compound & space group & system & method & remark & surface energy σ [J/m2] \\
\hline
(11-20)-oriented ordered Cd$_{0.5}$Hg$_{0.5}$S surface & P3m1 & 6.3 Å film & r2SCAN meta-GGA & doubtful: it includes the strain energy of another functional's geometry & 0.33 \\
(0001)-oriented Pb$_{3}$Sn surface & P6$_{3}$/mmc & 11.3 Å film & PW91 & doubtful: it includes the strain energy of another functional's geometry & 0.20 \\
(11-20)-oriented VNbCN surface & P3m1 & 5.8 Å film & SevenNet-0 (machine-learned potential) & - & 2.04 \\
(10-10)-oriented wurtzite HgTe surface & P6$_{3}$mc & 16.0 Å film & DFT (PBEsol) & - & 0.16 \\
(10-10)-oriented TiNbC$_{2}$ surface & R-3m & 5.4 Å film & DFT (PBE) & doubtful: it includes the strain energy of another functional's geometry & 3.69 \\
(100)-oriented ZrSnTe surface & P4/nmm & 6.2 Å film & MACE-MPA-0 (machine-learned potential) & - & 0.85 \\
(110)-oriented WMoN surface & I4$_{1}$md & 6.0 Å film & MACE-MPA-0 (machine-learned potential) & - & 2.32 \\
(110)-oriented InTe-II surface & - & 11.1 Å film & PET-OMat-S (machine-learned potential) & - & 0.25 \\
(100)-oriented orthorhombic CaZrO$_{3}$ surface & Pnma & 5.8 Å film & rigid-ion Morse (force field) & - & 1.99 \\
(11-20)-oriented AlBN$_{2}$ surface & P3m1 & 5.7 Å film & DFT-LDA & doubtful: it includes the strain energy of another functional's geometry & 1.08 \\
Ni2GeSi & P21/m & (010) surface, 8.5 Å film & DFT (PBEsol) & - & 1.91 \\
(0001)-oriented ilmenite-type NiTiO$_{3}$ surface & - & 4.5 Å film & rigid-ion Morse (force field) & - & 2.41 \\
HfMoP2 & Imm2 & (010) surface, 5.1 Å film & DFT (PBE) & - & 2.29 \\
(0001)-oriented rh-In$_{2}$O$_{3}$ surface & - & 4.9 Å film & SevenNet-0 (machine-learned potential) & - & 1.02 \\
VTaNbC3 & Imm2 & (010) surface, 6.6 Å film & DFT-LDA & doubtful: it includes the strain energy of another functional's geometry & 1.91 \\
(11-20)-oriented NbSiC$_{2}$ surface & P6$_{3}$mc & 6.4 Å film & PET-OMAD-S (machine-learned potential) & - & 1.79 \\
(100)-oriented MoRuGe$_{2}$ surface & P2$_{1}$ & 9.8 Å film & DFT (PBEsol) & - & 2.28 \\
MgF2 & Pa-3 & (001) surface, 9.9 Å film & SevenNet-l3i5 (machine-learned potential) & - & 0.70 \\
(010)-oriented monoclinic Cu$_{2}$SnS$_{3}$ surface & - & 17.1 Å film & DFT (PBEsol) & - & 0.50 \\
(100)-oriented Na$_{4}$ZrCO$_{6}$ surface & C2 & 4.7 Å film & PET-MAD-S 1.6 (machine-learned potential) & - & 0.64 \\
(11-20)-oriented Mn$_{2}$SbBi surface & P-6m2 & 4.2 Å film & SevenNet-0 (machine-learned potential) & - & 0.54 \\
wurtzite ZnO & P63mc & (10-10) surface, 8.5 Å film & rigid-ion Morse (force field) & - & 1.22 \\
(001)-oriented scheelite-type PbWO$_{4}$ surface & - & 11.9 Å film & WC & - & 0.32 \\
(110)-oriented Nowotny–Juza LiZnN surface & - & 7.0 Å film & PET-MAD-S 1.6 (machine-learned potential) & - & 1.09 \\